Calculated properties

When the band of the W-O stretch of OH bonded to Ga and W (mixed with the bend of OH bonded to Ga and In; one mode per cell) at the reacting site before the step O-H* + O-WF5* → (O)2WF4* + HF (earlier: WF6 binds at O-H and loses F as HF) on amorphous InGaZnO4 surface carrying 6.9 × 10¹⁴ OH/cm² (1.2 nm² cell) is calculated with PBEsol (remark: such values missed their lab check in r2SCAN+rVV10; one small patch, and a learned potential made the glass), the harmonic frequency is 481 cm^-1. We ran RPBE//rev-vdW-DF2 on the RhCl(CO)2* → RhCl(CO)* + CO* step on MnP-type RhSi(011) (setting b < a < c) with Si termination and 12.6 Si atoms nm⁻² of precoverage (1.58 nm² cell) (remark: the search may have missed a lower arrangement of the layer; only an estimate, as no saddle converged) and found that its E_TS relative to the gas-phase reactant is -0.82 eV and its E_TS(covered) − E_TS(clean), both relative to the gas phase is 1.04 eV. When the carbon–lithium complex (C_O–Li_i) in beta-gallium sesquioxide (charge 0, spin 1/2, on the O site with 4 Ga at a mean 2.01 Å, about C1 symmetry, nucleus: Ga with 3 O at 1.82 to 1.94 Å, 1 C at 1.92 Å and 1 Li at 2.33 Å, 1.92 Å from the atom with the most spin) is calculated with PBEsol on HSE06 geometries (remark: this charge is never the stable one), the net unpaired spin inside the atomic Voronoi polyhedron is 0.008 electrons. We ran r²SCAN ΔSCF on r²SCAN+rVV10 geometries on an O atom (in C11H10Co2O5; bonded to C, and to 2 Mo of the surface) of the adsorbed product of the step CCTBA → CO* + C11H10Co2O5* (CCTBA dissociates at its Co-C bond) on clean Mo(110) surface (coverage 0.89 per nm²) (remark: not checked against measurements; the product may have lower forms) and found that its ΔE_B(O 1s) + Φ(adsorbate-free surface), relative to gaseous Co2(CO)6(HC≡CtBu), O bonded to C is -3.61 eV, its initial-state part of the O 1s shift (relative to O bonded to C in gaseous CCTBA, after adding the adsorbate-free surface's work function) is -0.58 eV and its final-state (screening) part of the O 1s shift (relative to O bonded to C in gaseous CCTBA, after adding the adsorbate-free surface's work function) is -3.03 eV. When thermal atomic layer deposition of NiAl on the aluminum-terminated (100) surface of NiAl from Ni(1,4-diisopropyl-1,4-diazabutadiene)2 followed by Al(C2H5)3 (doses: 10 Pa for 2 s then 100 Pa for 10 s, with 5 s purges, iPr-dad: 1,4-diisopropyl-1,4-diazabutadiene) is calculated with a mean-field microkinetic model on RPBE//rev-vdW-DF2 (worse than guessing on published processes) (remark: this model missed its lab check; the model has no sink for the precursor's carbon, so any that stays limits growth; no growth of NiAl; that may be false, as this functional puts deposition too far uphill; not yet steady), the net Al GPC at 100 °C is 0.15 atoms/nm² and the net Ni GPC at 100 °C is 0.00 atoms/nm². We ran PBEsol on HSE06 geometries on the tungsten–yttrium complex (W_Hf–Y_Zr) in ordered Hf0.5Zr0.5O2 in #7 (polar orthorhombic phase, Hf and Zr in alternate (001) planes, charge -1, spin 1, about C1 symmetry, nucleus: Zr with 7 O at 2.04 to 2.25 Å, 3.44 Å from the atom with the most spin) and found that its net unpaired spin inside the atomic Voronoi polyhedron is 0.010 electrons. We ran HSE06-D3(BJ)//r²SCAN+rVV10 on the reaction O-H* + O-SnMe(NMe2)2* → (O)2SnMe(NMe2)* + HNMe2 (later ligand exchange; following O-H* + SnMe(NMe2)3 → O-SnMe(NMe2)2* + HNMe2; the grafted Sn is bonded to one O of the surface) on amorphous SiO2 with 4.1 OH per nm² (1.45 nm² cell) (remark: one patch of a glass that a learned potential made) and found that its energy of the slab's lowest unoccupied state relative to the vacuum level after reaction and removal of any gas-phase product is -1.48 eV. We ran r2SCAN on a Si dangling bond (backed by two Si and one O) near the interface of SiO2 on Si(001) (1.2 Å into the Si from interface 1, total charge 0, reaction: Si• + HF → Si-F + H) (remark: one path at one site in one model; not checked against measurements) and found that its ΔE_rxn (separated reactants → separated products) is -0.32 eV.